DFT results

Ce₂P₃N₇ (C2/c) by r2SCAN → magnetic moment 0.17 μB/atom